Simulation summary

montroydite (mercury(II) oxide) by rev-vdW-DF2 -> formation enthalpy -0.39 eV/atom [experiment: formation enthalpy -90.8 kJ/mol (red, 298.15 K)]
tetragonal AlCo₁₄ (P4₂/mnm, no. 136), Fᵢ by r2SCAN (remark: with a doubt in its output, with the framework broken) -> F–host binding energy for a single guest atom -0.11 eV